Calculated properties

Si<sub>0.5</sub>Ge<sub>0.5</sub>(100) with Si–OH and Ge–H on each dimer, the two orientations alternating along the row, recoil ejection of Si(OH) from the surface, kick along the outward normal to the group Si(OH) as a whole, which has 2 Si-Ge and 1 Si-Si bonds to the surface and whose Si lies 2.13 Å below the highest atom, 1.22 nm² cell at 0 K, one trajectory after a recoil of 8.098 eV
functional: r²SCAN molecular dynamics
kinetic energy of the Si(OH) along the normal (at 8.8 fs): 7.16 eV
kinetic energy of the Si(OH) along the normal (at 19.3 fs): 5.00 eV
kinetic energy of the Si(OH) along the normal (at 31.3 fs): 3.16 eV
kinetic energy of the Si(OH) along the normal (at 46.3 fs): 2.35 eV
kinetic energy of the Si(OH) along the normal (at 62.8 fs): 1.84 eV
kinetic energy of the Si(OH) along the normal (at 80.8 fs): 1.38 eV